Simulation summary

MoRuB3 (space group P63mc) was studied in DFT (r2SCAN), where its net magnetization equals 0.00 μB/atom.